Computed values

PBEsol+D3(BJ) gives tetragonal HgLiNaSiSe₄ [I4̄, tetragonal] a formation energy referenced to the I4̄2m phases of Li₂HgSiSe₄ and Na₂HgSiSe₄ of 11.69 meV per atom.